First-principles data

gaseous Zr(NMe2)3(dmp), dmp: 3-dimethylaminopropyl by PBE0-D3(BJ) => shortest Zr-N distance, centre to ligand 2.050 Å, maximum Zr-N distance between the central atom and its ligands 2.583 Å, R(Zr-C), central atom-ligand 2.285 Å, IAO atomic charge at the Zr centre 1.34 e, QTAIM charge on the central Zr 2.35 e